According to r2SCAN, TiAl (P-6m2) (1 + 1 superlattice) has a net magnetization of 0.3 μB/atom.
At the WC level, AlCoCu2 (P4mm) shows a net magnetization of 0.0 μB/atom.
At the PBEsol level, NbFeBi (F-43m) (on the lattice of NbFeSb) shows a net magnetization of 0.0 μB/atom.
At the r2SCAN level, Ru3Mo (P4/mmm) (on the lattice of W3Mo) shows a net magnetization of 0.8 μB/atom.
According to PBE, TiBr2 (Fm-3m) has a net magnetization of 0.7 μB/atom.
According to PBE, PtRhCu2 (I-4m2) (on the lattice of PtAgCu2) has a net magnetization of 0.2 μB/atom.
At the PBE level, Co2P (Fm-3m) (on the lattice of Ir2P) shows a net magnetization of 0.0 μB/atom.
According to LDA, NiCu (R-3m) (on the lattice of PtCu) (remark: doubtful) has a net magnetization of 0.1 μB/atom.
At the r2SCAN level, CrPb2 (P6_222) shows a net magnetization of 1.4 μB/atom.
At the PBEsol level, PdTi (P4/mmm) (on the lattice of PdCd) (remark: doubtful) shows a net magnetization of 0.0 μB/atom.
According to LDA, beta-NiZn (Pm-3m) (on the lattice of NiAl) has a net magnetization of 0.0 μB/atom.
According to PBEsol, Ni2Si (I4/mmm) (on the lattice of Pt2Si) has a net magnetization of 0.0 μB/atom.
At the PBE level, Ni3O (P6322) shows a net magnetization of 0.6 μB/atom.
According to revTPSS, IrPtAg2 (P4/mmm) has a net magnetization of 0.2 μB/atom.
According to PBEsol, CoPtNiAl3 (P4mm) (on the lattice of IrPtNiAl3) has a net magnetization of 0.1 μB/atom.
According to PBE, CoCuGa2 (Fm-3m) (on the lattice of CoCuAl2) has a net magnetization of 0.0 μB/atom.